DFT results

PET-OMat-S (machine-learned potential) predicts that cubic Cd4Se3O (space group P-43m) has a polycrystalline shear modulus in the Voigt-Reuss-Hill approximation of 13.61 GPa, a VRH-averaged elastic modulus E of 37.56 GPa, a maximum zone-centre phonon frequency ω_max of the modelled cell of 323.4 1/cm, an alloy formation enthalpy from the F-43m parent compounds CdSe and CdO of 62.21 meV atom⁻¹, a Poisson's ratio (Hill) of 0.380 and a speed of sound (longitudinal, polycrystalline) of 3.547 km s⁻¹.
r²SCAN predicts that Ca2ScAuO6 (space group Fm-3m) has an E_form of -2.20 eV per atom.
SevenNet-0 (machine-learned potential) predicts that orthorhombic BGaAl3As5 (space group Imm2) has a Θ_D (elastic) of 328.0 K.
rev-vdW-DF2 gives tetragonal Ru2Al3 (space group I4/mmm) an average volume per atom of 13.7 Å³ per atom.
HSE06 gives trigonal ScY3Ga2N6 (space group P3m1) an E_form of -1.15 eV per atom.
EAM (force field) predicts that tetragonal TiWCu (space group P4/nmm) has a bulk modulus B_0 of 146 GPa.
MGGAC gives rhombohedral Ga5As4Sb (space group R3m) a hole conductivity effective mass (directional harmonic mean) of 0.234 m0.
PBEsol predicts that hexagonal Ti4InC2As (space group P-6m2) has a resistivity ρ at 300 K of 35.0 uOhm cm.